Calculated properties

OH/NH-terminated β-Si3N4(0001) (6.0 and 6.0 nm⁻², respectively), ordered monolayer of the aminosilane C15H35NOSi (O-H* + R-SiMe2(NMe2) → O-SiMe2R* + HNMe2, R = 11-hydroxyundecyl), 2 molecules per nm², 1 per cell; optB88-vdW on rev-vdW-DF2 geometries (remark: not checked against measurements; the uncoated surface has a lower, rebuilt form); reaction energy per molecule (from the uncoated surface and the gas, negative if favourable): -2.09 eV
unmodified platinum (111), ordered monolayer of C6H6O (R-OH → RO* + ½ H2, R = phenyl), 3.75 molecules per nm², 1 per cell; BEEF-vdW on rev-vdW-DF2 geometries (remark: not checked against measurements); reaction energy per molecule (from the uncoated surface and the gas, negative if favourable): 0.23 eV; work function of the uncoated surface: 5.93 eV
bare rutile SnO2(110), ordered monolayer of the alcohol C4H10O (R-OH → RO* + H*, R = butyl, H* on a surface anion), 2.33 molecules per nm², 1 per cell; r²SCAN+rVV10 on rev-vdW-DF2 geometries (remark: not checked against measurements; sensitive to the slab's thickness); reaction energy per molecule (from the uncoated surface and the gas, negative if favourable): -2.38 eV
bare Nb(110), ordered monolayer of the amine C8H19N (R-NH2 → RNH2*, R = octyl), 5.21 molecules per nm², 2 per cell; r²SCAN+rVV10 on rev-vdW-DF2 geometries (remark: not checked against measurements); reaction energy per molecule (from the uncoated surface and the gas, negative if favourable): -1.50 eV; work function of the uncoated surface: 4.67 eV
bare anatase TiO2(101) slab, ordered monolayer of the phosphonic acid C12H24F3O3P (R-PO(OH)2 → RPO3H* + H*, R = 12,12,12-trifluorododecyl, H* on a surface anion), 3.45 molecules per nm², 2 per cell; optB88-vdW on rev-vdW-DF2 geometries (remark: not checked against measurements); reaction energy per molecule (from the uncoated surface and the gas, negative if favourable): -3.67 eV
hydroxylated α-quartz SiO2(0001) (9.7 geminal silanols/nm²), ordered monolayer of the aminosilane C10H16F9NSi (O-H* + R-SiMe2(NMe2) → O-SiMe2R* + HNMe2, R = 1H,1H,2H,2H-perfluorohexyl), 1.95 molecules per nm², 2 per cell; optB88-vdW on rev-vdW-DF2 geometries (remark: not checked against measurements); reaction energy per molecule (from the uncoated surface and the gas, negative if favourable): -1.22 eV
unmodified nickel (111), ordered monolayer of the alkyne C8H6 (R-C≡CH → RCC* + ½ H2, R = phenyl), 3.85 molecules per nm², 2 per cell; r²SCAN+rVV10 on rev-vdW-DF2 geometries (remark: not checked against measurements); reaction energy per molecule (from the uncoated surface and the gas, negative if favourable): -2.31 eV; work function of the uncoated surface: 5.01 eV
unmodified iridium (111), ordered monolayer of the carboxylic acid C7HF5O2 (R-COOH → RCOO* + ½ H2, R = pentafluorophenyl), 2.62 molecules per nm², 1 per cell; BEEF-vdW on rev-vdW-DF2 geometries (remark: not checked against measurements; a thicker slab probably binds a little more strongly); reaction energy per molecule (from the uncoated surface and the gas, negative if favourable): -0.75 eV